First-principles data

r2SCAN run on Au8Cu3Pd8 (P-1, No. 2) finished: plasma frequency = 5.19 eV, rms Fermi velocity = 6.96 ×10⁵ m/s, resistivity times mean free path = 13.4 ×10⁻¹⁶ Ω m², lowest plasma frequency = 4.82 eV, highest plasma frequency = 5.54 eV, resistivity times mean free path along best axis = 12.4 ×10⁻¹⁶ Ω m²
r2SCAN run on Ga3InPt2Sc2 (Cm, No. 8) finished: elastic constant (C46) = 0.4 GPa
r2SCAN run on CaNa2S3 (P-1, No. 2) finished: energy above hull = 79 meV/atom, cohesive energy = 3.60 eV/atom, density = 2.13 g/cm³
r2SCAN+rVV10 shifted to the HSE06 gap run on NH4MgPO4·6H2O (Pmn21) finished: refractive index at long wavelengths = 1.49, electronic permittivity = 2.22, refractive index at 589 nm = 1.50, birefringence at long wavelengths = 0.008, birefringence at 589 nm = 0.008, Abbe number = 85 [observed: refractive index 1.496 (struvite, at 589 nm, single value), size of the birefringence 0.009 (struvite, single crystal, at 589 nm)]